r2SCAN run on Pb2ZrTiO6 in R3m, Ag_i (remark: the spin is unsure; a lower state may be missing; this charge state isn't settled) finished: Ag local moment for q = +2 (PAW sphere) = 0.34 μB